Calculated properties

Calculations on AlNaP₂S₆ (No. 43) with r²SCAN, without spin-orbit coupling, over all directions yield an effective mass of electrons of 0.88 m0.

With HSE06 with spin-orbit coupling where it matters, over all directions, we obtain for Ag2BeSiTe4 (I-4) (carriers: electrons) an effective mass of electrons of 0.35 m0.